Calculated properties

Formula & System & Theory & Remark & Electromechanical coupling coefficient k_t² [%] \\
\hline
wurtzite AlN alloyed with Ca and Zr at 8.33% and 8.33% of the cation sites, respectively & (0001) epitaxial film, 0% biaxial strain, alloy modeled by one Al40Ca4Zr4N48 SQS & PBEsol & the same calculation in r2SCAN+rVV10 missed its lab check & 10.7 \\
wurtzite AlN with Zn on 8.33% of the cation sites and Hf on 8.33% of the cation sites & (0001) film at -1% biaxial strain, one quasi-random Al40Zn4Hf4N48 cell & r²SCAN & the same calculation in r2SCAN+rVV10 missed its lab check & 6.2 \\
wurtzite GaN containing 4.17 at.% boron relative to total cations & fully relaxed Ga46B2N48 supercell, one special quasi-random structure & r²SCAN+rVV10 & not checked against measurements & 1.4 \\
wurtzite GaN alloyed with Mg and Ti at 12.5% and 12.5% of the cation sites, respectively & fully relaxed Ga36Mg6Ti6N48 supercell, one special quasi-random structure & r²SCAN & not checked against measurements & 3.1 \\